Computed values

Within DD-RSH-CAM, a rhenium atom occupying a boron lattice site in cubic BAs (F-43m, cubic) is found to have a d_NN(Re–As) at q = 0 of 2.28 Å and a magnitude of the Re displacement from its lattice site for defect charge 0 of 0.04 Å.